Calculations on the (110) surface of ZrTiAg [I4mm] (8.7 Å film) with r2SCAN+SOC yield an average DOS within approximately ±0.2 eV of the Fermi level of 1.309 states/eV per atom.

With DFT (LDA), we obtain for CdHg₄SeTe₄ [P1] a V/N of 31.5 A^3/atom.